At the a mean-field microkinetic model on optB88-vdW//rev-vdW-DF2 (worse than guessing on published processes) level, thermal ALD of NiSi on Ni/Si-terminated NiSi(111) from NiCp2, then SiHCl3, then H2 (doses: 10 Pa for 2 s then 100 Pa for 10 s then 100 Pa for 10 s, with 5 s purges) (remark: this model missed its lab check; the model has no sink for the precursor's carbon, so any that stays limits growth; some by-products' volatility is assumed; no growth of NiSi, with solid C favoured; that may be false, as this functional puts deposition too far uphill; not yet steady) shows a net Ni growth per cycle at 300 °C of -0.017 atoms/nm² and a net Si growth per cycle at 300 °C of -0.049 atoms/nm².
At the a mean-field microkinetic model on r2SCAN+rVV10//rev-vdW-DF2 (worse than guessing on published processes) level, thermal ALD of Ni2Si on Ni-terminated δ-Ni2Si(100) (axes b < a < c) from Ni(CH2CHCH2)2, then SiH2I2 (doses: 10 Pa for 2 s then 100 Pa for 10 s, with 5 s purges) (remark: this model missed its lab check; growth from the precursor alone may be false; the precursor already loosens a ligand as it lands; the model has no sink for the precursor's carbon, so any that stays limits growth; some by-products' volatility is assumed; saturation is unsure, as dense layers rebuild the surface; unlimited, CVD-like growth from an endless supply of gas, off the film's composition, with solid C favoured; the amount may depend on the film's assumed reach) shows a net Ni growth per cycle at 200 °C of 42 atoms/nm², a net Si growth per cycle at 200 °C of 84 atoms/nm², a net Ni growth per cycle at 300 °C of 480 atoms/nm² and a net Si growth per cycle at 300 °C of 960 atoms/nm².
At the a mean-field microkinetic model on optB88-vdW//rev-vdW-DF2 (worse than guessing on published processes) level, thermal ALD of NiSi₂ on Si-terminated NiSi₂(111) using NiCl₂ and then Si₂H₆ (doses: 10 Pa for 2 s then 100 Pa for 10 s, with 5 s purges) (remark: this model missed its lab check; growth from the precursor alone may be false; some by-products' volatility is assumed; saturation is unsure, as dense layers rebuild the surface; unlimited, CVD-like growth from an endless supply of gas; the amount may depend on the film's assumed reach) shows a net Ni growth per cycle at 400 °C of 33 atoms/nm² and a net Si growth per cycle at 400 °C of 66 atoms/nm².